{"compound": "W_ad on free-standing ML 2H-WSe2", "method": "dielectric-dependent range-separated hybrid r2SCAN", "remark": "a charge is only barely stable", "most stable charge with Fermi level in mid gap [e]": 0.00, "highest stable charge [e]": 1, "lowest stable charge [e]": -2}
{"compound": "wz-AlN with a cation-site Sc concentration of 41.7%", "system": "σ = 0, single SQS configuration, Al28Sc20N48", "method": "r2SCAN+rVV10", "static permittivity perpendicular to c (at fixed strain)": 9.77, "static permittivity along c (at fixed strain)": 14.07}
{"compound": "gas-phase reaction CuCl(PMe3) → CuCl + PMe3", "method": "a collision-limit estimate on ωB97M-V//PBE0-D3(BJ)", "remark": "not checked against measurements; unsure, as CCSD(T) disagrees", "log10 of an upper bound on the high-pressure rate constant in s⁻¹ (200 °C)": -5.3, "log10 of an upper bound on the high-pressure rate constant in s⁻¹ (300 °C)": -1.3, "log10 of an upper bound on the high-pressure rate constant in s⁻¹ (400 °C)": 1.5}
{"compound": "melt-quenched amorphous InGaZnO4 (quench rate 3 K/ps)", "system": "O atom (bonded to 3 In; 2.80 Å from the defect) at an O vacancy holding two H (charge 0; as two H on metals; the missing O was bonded to 2 In and 1 Ga; nearest metals Ga at 1.9 Å, In at 2.0 Å, In at 2.5 Å, Zn at 3.1 Å and Ga at 3.4 Å)", "method": "r²SCAN", "remark": "not checked against measurements; a learned potential made the glass; with the core hole its sign may differ", "initial-state O 1s binding-energy shift (relative to its element's mean in the defect-free film) [eV]": -0.26, "initial-state O 1s binding-energy shift (relative to the same atom without the defect) [eV]": 0.21}